DFT results

rev-vdW-DF2 on r2SCAN+rVV10 geometries run on non-crystalline SiCN hydrogenated to 21 at.% H (cell formula Si46N32C26H28), one Xe atom, at the bottleneck of one simulation cell, in a ring of 11 Si, 5 C and 6 N atoms, centered 1.83 Å from the nearest atom of the unperturbed glass, shortest contact Xe–H 2.49 Å (remark: not checked against measurements; the glass is a bond-switching model; counted from a lower form of the glass) finished: barrier to diffusion (highest point of the easiest path through the glass, relative to the lowest site) = 1.77 eV
PBE0-D3(BJ) on r2SCAN+rVV10 geometries run on Al2SiO5 in non-crystalline form, one N2 molecule (remark: not checked against measurements; a learned potential made the glass; in some cells a lower path may be missing, or counted from a lower form of the glass, or the top is approximate, as no saddle converged) finished: barrier to diffusion (highest point of the easiest path through the glass, relative to the lowest site, median over 5 cells) = 2.71 eV